Simulation summary

formula  symmetry  case  method  remark  effective mass of electrons [m_e]  expt.
pseudocubic cadmium indium selenide  -  -  DFT (LDA)  -  0.10  electron mass 0.15 m_e (α, 300 K, thermoelectric power)
scandium aluminate (ScAlO₃)  C2/c  under 4 GPa  DFT-PBE  -  2.29  -
ordered Ga₁.₅Al₀.₅O₃  Cm  under +3% shear between [100] and [010]  DFT-PBE  -  0.26  -
ordered Ge₀.₅Si₀.₅O₂  I-4  -3% uniaxial deformation along [100]  DFT-PBE  -  0.55  -
SrAgSeBr  P4/nmm  -  DFT-PBE  -  0.19  -
SnSSe  Cm  biaxially strained by +0.8% in the (001) plane  PBE+D3(BJ)  -  0.40  -
ScPb₂TaO₆  Pmm2  Pmm2-ordered, unlike-pair fraction 67%  DFT-PBE  -  0.31  -
Ba3Sn2  P43212  -1.5% uniaxial strain along [001]  mBJ  doubtful: the k-points may have missed a band edge, or a crossing of bands  1.05  -